DFT results

1. Y7Th2C3N3F6 in P3m1: r2SCAN meta-GGA mass per unit volume 6.63 g/cm³, ΔE vs. competing phases 31 meV per atom, cohesive energy (E_coh) 6.38 eV per atom, total DOS at the Fermi energy 0.15 per eV per atom
2. Cr5CoSi2 in P-4m2: r2SCAN meta-GGA mass per unit volume 6.91 g/cm³, ΔE vs. competing phases 136 meV per atom, cohesive energy (E_coh) 4.02 eV per atom, total DOS at the Fermi energy 0.83 per eV per atom
3. (0001)-oriented NaLuPt6Ag2B2 surface in P6/mmm, slab: large: r2SCAN meta-GGA E_ads(H) from r2SCAN -0.39 eV, E_ads(S) from r2SCAN -1.27 eV, r²SCAN adsorption energy difference ΔE_H* − ΔE_S* 0.88 eV
4. Pd4B in P4_122: r2SCAN meta-GGA cell volume per atom 13.6 A^3/atom